{"formula": "tetragonal Co2 Cu1 Zr3", "sg": "P4/mmm", "xc": "MACE-MPA-0 (machine-learned potential)", "remark": "without LO-TO splitting", "highest-frequency Γ mode without LO–TO splitting [cm⁻¹]": 172}
{"formula": "tetragonal Ir1 Ta2", "sg": "I4/mmm", "xc": "GGA-PBEsol", "remark": "without LO-TO splitting", "highest-frequency Γ mode without LO–TO splitting [cm⁻¹]": 171}
{"formula": "Ti2Cu2WRu3", "sg": "P4mm", "xc": "SevenNet-0 (machine-learned potential)", "remark": "without LO-TO splitting", "highest-frequency Γ mode without LO–TO splitting [cm⁻¹]": 257}
{"formula": "CuGaBr4", "sg": "I-4", "xc": "GGA-PBEsol", "remark": "without LO-TO splitting", "highest-frequency Γ mode without LO–TO splitting [cm⁻¹]": 267}
{"formula": "tetragonal Ag3 Ba2 Mg1 Sn4", "sg": "P-4m2", "xc": "PET-OMat-S (machine-learned potential)", "remark": "without LO-TO splitting", "highest-frequency Γ mode without LO–TO splitting [cm⁻¹]": 211}
{"formula": "monoclinic C8H7Cl4N2O2", "sg": "P21/m", "case": "at 4.5 GPa", "xc": "r2SCAN+D3(BJ)", "remark": "doubtful: the cell may not be fully relaxed; without LO-TO splitting", "highest-frequency Γ mode without LO–TO splitting [cm⁻¹]": 3560}
{"formula": "tetragonal In1 Mg4 Pd3", "sg": "P4/mmm", "xc": "PET-MAD-S 1.6 (machine-learned potential)", "remark": "without LO-TO splitting", "highest-frequency Γ mode without LO–TO splitting [cm⁻¹]": 292}
{"formula": "C18H8B2N4O4", "sg": "P-1", "xc": "rVV10", "remark": "without LO-TO splitting", "highest-frequency Γ mode without LO–TO splitting [cm⁻¹]": 3157}